DFT results

compound, space group, system, functional, remark, surface energy [J/m²]
(010)-oriented TlHClBr surface, No. 8, thickness t = 10.0 Å, HISS, doubtful: it includes the strain energy of another functional's geometry, 0.05